DFT results

| crystal | symmetry | system | experiment | functional | remark | result |
|---|---|---|---|---|---|---|
| 2H-tungsten ditelluride | - | isolated sheet, number of layers: 2 | - | DFT (LDA) | - | mh* (harmonic average over directions) 0.402 m_0 |
| ordered Sc0.8Ga0.2N | C2/m, no. 12 | - | - | TPSS | - | computed band gap 0.36 eV |
| InGaAlAs3 (010) surface | Imm2, no. 44 | 6.2 Å thick film | - | HSE06@PBE | - | ionisation energy 5.38 eV |
| ordered W0.5Mo0.5O3 | Pmn21, no. 31 | isolated sheet, layer number N = 1 | - | DFT (LDA) | doubtful | EA 7.29 eV |
| orthorhombic SrSnO3 | Pnma | (100) surface, 5.8 Å film | - | DFT-PBE | - | surface energy σ 0.90 J m⁻² |
| CdP2 | I4122 | Ge substituting for P, 1 in 16 | undoped CdP2 (phase not stated): band gap 2.02 eV | SCAN | - | computed largest gap near EF 0.801 eV; computed highest occupied to lowest unoccupied eigenvalue gap 0.000 eV |
| Li4SrN2 (110) surface | I41/amd, no. 141 | 4.0 Å thick film | - | DFT-PBEsol | - | average nearest-neighbor distance ⟨dNN⟩ 1.984 angstrom; distance between the top and bottom atomic planes of the slab 3.193 angstrom; minimum interatomic distance 1.807 angstrom |
| rhombohedral antimony triselenide | - | isolated sheet, number of layers: 3 | - | PBE+D3(BJ) | - | average nearest-neighbor distance ⟨dNN⟩ 2.835 angstrom; thickness t measured between outermost atomic centres 25.63 angstrom; average interlayer distance d 9.383 angstrom |
| LaPtGe (110) surface | I41md, no. 109 | 7.6 Å thick film | - | DFT-PBE | - | average nearest-neighbor distance ⟨dNN⟩ 2.677 angstrom; distance between the top and bottom atomic planes of the slab 6.089 angstrom; minimum interatomic distance 2.446 angstrom |
| Ti2CN | R-3m, no. 166 | neutral N on the C site, 28-atom supercell, referenced to the pure elements | - | DFT-PBE | - | defect formation enthalpy ΔHf -1.68 eV |
| Ni | Fm-3m | (001) surface, 15.8 Å film | - | WC | - | total DOS at the Fermi energy 1.790 states/eV per atom; DOS spin polarization near EF -81.45 %; largest on-site spin moment 0.762 μ_B |
| Pb2O3 | P21/c | (010) surface, 11.5 Å film | - | DFT (LDA) | - | ionisation energy 5.26 eV |
| alpha-lithium aluminum oxide (11-20) surface | - | 9.8 Å thick film | - | PBE0@PBE | - | computed band gap 5.91 eV |
| orthorhombic lithium magnesium nitride (001) surface | - | 5.0 Å thick film | - | DFT-PBEsol | - | work function φ 2.82 eV |
| hcp Cu | P63/mmc | (0001) surface, 8.3 Å film | - | DFT-PBEsol | doubtful | average nearest-neighbor distance ⟨dNN⟩ 2.509 angstrom |
| ordered In0.25Ga0.25Al0.5N | I-4, no. 82 | - | - | DFT-PBEsol | - | computed largest gap near EF 1.922 eV; computed highest occupied to lowest unoccupied eigenvalue gap 1.922 eV |